Computed values

The reaction [C4H10O2Si]H* + Ru(EtCp)2 → [C4H10O2Si]Ru(EtCp)* + EtCpH (Ru(EtCp)2 = bis(ethylcyclopentadienyl)ruthenium) at a full inhibitor layer of butyltrihydroxysilane (bound by Si(nBu)(OH)3 + H* → SiC4H11O2* + H2O; 2.8 per nm²) on amorphous SiO2 with 4.1 OH/nm² (1.45 nm² cell, gas at 10 Pa) was studied in transition-state theory on r2SCAN+rVV10 (remark: not checked against measurements; one patch of a glass that a learned potential made; the slab has a lower form; with estimated vibrations), where its Arrhenius activation energy referenced to the adsorbed state at 250 °C equals 1.98 eV, its log10(A / s⁻¹) for the reaction from the adsorbed state at 250 °C equals 11.1, its lg(k/s⁻¹) for the reaction starting from the adsorbed state, 250 °C equals -8.0, its log10 of the back-reaction rate constant in s⁻¹ at 250 °C equals 4.8, its Arrhenius activation energy for desorption of the gaseous product at 250 °C equals 1.48 eV and its log10 of the frequency factor for desorption of the gaseous product in s⁻¹ at 250 °C equals 17.7.
Within transition-state theory on HSE06-D3(BJ)//r2SCAN+rVV10, the reaction Ru(dmbd)(CO)2* + H2 → Ru(dmbd)(CO)2(H2) (which leaves the surface) on β-Si3N4(0001) with 6.0 OH and 6.0 NH per nm², carrying the product of Ru(dmbd)(CO)3 → Ru(dmbd)(CO)2* + CO (1.50 nm² cell, gas at 10 Pa) (remark: not checked against measurements; the saddle may be that of another motion; the slab has a lower form) is found to have an Arrhenius activation energy referenced to the adsorbed state at 250 °C of 0.46 eV, a lg(k/s⁻¹) for the reaction starting from the adsorbed state, 250 °C of 8.0, a log10 of the back-reaction rate constant in s⁻¹ at 250 °C of 7.4 and a log10 of the reactive sticking probability at 250 °C of -4.7.
Within transition-state theory on rev-vdW-DF2//r2SCAN+rVV10, the reaction Ru(EtCp)2 → C14H17Ru* + H* (by C-H scission; Ru(EtCp)2 = bis(ethylcyclopentadienyl)ruthenium) at a full inhibitor layer of 1,2,4-triazole (bound by triazole → C2H3N3*; 3.8 per nm²) on clean Ru(0001) (1.57 nm² cell, gas at 10 Pa) (remark: not checked against measurements; an unconfirmed saddle; the inhibitors move aside, over an unknown barrier; with estimated vibrations) is found to have an Arrhenius activation energy referenced to the adsorbed state at 250 °C of 0.75 eV, a lg(k/s⁻¹) for the reaction starting from the adsorbed state, 250 °C of 5.6, a log10 of the back-reaction rate constant in s⁻¹ at 250 °C of 9.2 and a log10 of the reactive sticking probability at 250 °C of -6.9.
Within transition-state theory on r2SCAN+rVV10, the reaction [C2H3O2]* + Hf(MeCp)2Me2 → Me* + [C2H3O2]Hf(MeCp)2Me* (Hf(MeCp)2Me2 = dimethylbis(methylcyclopentadienyl)hafnium) at a full inhibitor layer of acetic acid (bound by AcOH + OH* → C2H3O2* + H2O; 6.7 per nm²) on amorphous HfO2 with 6.7 OH per nm² (1.19 nm² cell, gas at 10 Pa) (remark: not checked against measurements; from a constrained structure, not a true saddle; one patch of a glass that a learned potential made; with estimated vibrations) is found to have an Arrhenius activation energy referenced to the adsorbed state at 250 °C of 2.05 eV, a log10(A / s⁻¹) for the reaction from the adsorbed state at 250 °C of 11.3, a lg(k/s⁻¹) for the reaction starting from the adsorbed state, 250 °C of -8.4 and a log₁₀ of the forward reaction rate per surface site (s⁻¹) at 250 °C, back reaction ignored of -15.7.